A Ga atom (bonded to 5 O; to 6 O without the defect; 2.25 Å from the defect) at an O vacancy (charge 0; the missing O was bonded to 3 Ga; nearest metals Ga at 1.5 Å, Ga at 1.7 Å, Ga at 2.3 Å, Ga at 3.1 Å and Zn at 3.1 Å) in amorphous In-Ga-Zn oxide (In:Ga:Zn = 1:4:1) was studied in LAK on r²SCAN geometries (remark: such values missed their lab check; a learned potential made the glass), where its quadrupole interaction constant C_Q of the ⁷¹Ga nucleus equals -26.2 MHz.

Within r²SCAN+rVV10, hydroxylated monoclinic HfO2(-111), with 2.3 terminal OH and 2.3 bridging OH per nm², after adsorbing 4.6 HCl per nm² (1.31 nm² cell) is found to have a mean Bader charge before modification of surface Hf bonded to 1 Cl of the added atoms of 2.71 e, a mean Bader charge of surface Hf bonded to 1 added Cl, after modification of 2.71 e, a ⟨d(Hf–O)⟩ of the intact back bonds before modification for surface Hf bonded to 1 of the added Cl atoms of 2.117 angstrom and a mean Hf–O back-bond length after modification, intact back bonds of surface Hf bonded to 1 added Cl of 2.149 angstrom.

Al(CH3)ClF_ads → Al(CH3)Cl_ads + F_ads on aluminum-terminated Al3Ta(110) was studied in RPBE//rev-vdW-DF2 (remark: this method puts whole depositions too far uphill), where its ΔE_rxn (species adsorbed separately) equals 0.64 eV.

Within HSE06 hybrid DFT, a Li–vacancy defect pair (Li_i–Va_Si) in diamond cubic elemental silicon (charge +1, spin 1, about Cs symmetry, nucleus: Si with 4 Si at 2.35 to 2.36 Å, 3.66 Å from the atom with the most spin, mean of 2 alike) is found to have a local spin population from Voronoi analysis of 0.035 electrons, a s-orbital spin population in the atom's PAW sphere of 0.002 electrons, a p-orbital spin population in the atom's PAW sphere of 0.014 electrons and an atomic d spin population ρd (PAW sphere) of 0.002 electrons.

a single Mo adatom on two layers of pseudomorphic Ag on Ru(0001) was studied in GGA-PBEsol (remark: the same calculation in r2SCAN+rVV10 missed its lab check on metal adatoms; the adatom is metastable, as it's lower once it enters or rearranges the surface; the added element's arrangement is assumed), where its adatom adsorption energy E_ads (gas-phase atom as zero, negative if bound) equals -2.288 eV.

Within PBEsol ΔSCF on r²SCAN+rVV10 geometries, an Al atom (in C2H6Al; bonded to 2 C, and to Ge and Si of the surface) of reacted AlMe3 (split into C2H6Al (on Ge and Si) and CH3 (on Si)) on adsorbate-free (100) surface of Si0.5Ge0.5 with p(2×2)-ordered tilted dimers (surface coverage 0.82 nm⁻²) (remark: not checked against measurements; one random arrangement of the alloy; other products may be lower) is found to have a XPS chemical shift of Al 2p3/2 with respect to Al bound to 3 C in gaseous trimethylaluminium of -0.49 eV.

amorphous indium gallium oxide (In:Ga = 1:1) with self-trapped holes forming a peroxide defect of charge +2 (on atoms within a few Å of an O site at the top of the valence band, originally bonded to In at 2.00 Å, In at 2.04 Å) was studied in HSE06 (relaxed in HSE06) (remark: a learned potential made the glass; not checked against measurements, and a related check on crystals missed; one site in one model; includes a lasting rearrangement of the glass), where its Ec − ε(+2/0) equals 1.54 eV, its Ec − ε(+2/+1) equals 1.28 eV, its ε(+2/0) − Ev equals 1.01 eV and its ε(+2/+1) − Ev equals 1.26 eV.

Lu/Nb co-doped orthorhombic Pbcn HfO2 with 3.12% Lu and 3.12% Nb on the cation sites (no applied stress, one SQS realization with cell contents Hf30LuNbO64) was studied in GGA-PBEsol (remark: not checked against measurements), where its energy relative to the polar o-phase (Pca2_1) equals 60.3 meV per formula unit.

Within HSE06 on r²SCAN geometries, a Zn atom (bonded to 4 O at 1.95 to 2.10 Å) in amorphous multicomponent oxide with In, Ga and Zn cations in a mole ratio of 1:1:2 (pristine, quenched model 6) (remark: such values missed their lab check; a learned potential made the glass) is found to have a C_Q(⁶⁷Zn) of 24.5 MHz.

Y-site Ta (Ta_Y) in C-type yttrium sesquioxide (substitutional on Wyckoff letter d (multiplicity 24), surrounded by 6 oxygen atoms averaging 2.28 Å away) was studied in DD-RSH-CAM (remark: spin-orbit coupling matters here, and is left out; less sure for a partly filled d or f shell; a charge may not be stable; the host's gap may be too wide), where its ε(+2/+1) − Ev equals 5.64 eV, its Ec − ε(+2/+1) equals 1.44 eV, its ε(+1/0) − Ev equals 5.73 eV and its Ec − ε(+1/0) equals 1.35 eV.

Within r²SCAN+rVV10 + harmonic transition-state theory on rescaled rev-vdW-DF2 geometries and vibrations, outward hopping of N atoms at the NiSi(111) surface with Ni/Si termination (axes b < a < c, the most weakly bound atom of an adsorbed layer of 5.2 N atoms/nm² (4 per cell), with the others left on the surface, from its most stable site up to 2.15 Å deep to that on the surface) (remark: not checked against measurements; the layer reconstructs the surface, and other reconstructions may be lower) is found to have a decimal logarithm of the rate constant k in reciprocal seconds at 200 °C of 8.8, a decimal logarithm of the rate constant k in reciprocal seconds at 300 °C of 9.6 and a decimal logarithm of the rate constant k in reciprocal seconds at 400 °C of 10.1.

The reaction TiCl4 → TiCl3* + Cl* at a full inhibitor layer of butanethiol (bound by BuSH → C4H9S* + ½ H2; 5.6 per nm²) on bare TiN(100) (1.78 nm² cell) was studied in r²SCAN+rVV10 (remark: not checked against measurements; other bonds change too; the inhibitors move aside, over an unknown barrier; the reference layer relaxed to a lower form), where its E(adsorbed products) − E(separated reactants) equals 0.85 eV.